| Crystal | System | Theory | Remark | Zn–N stretching force constant for the 3 nearest N neighbors [eV/Å²] |
|---|---|---|---|---|
| β-silicon nitride | interstitial zinc atom (Zn_i), charge +2 | hybrid DFT (HSE06) | rough, as an atom is too loosely held to be harmonic | 1.1 |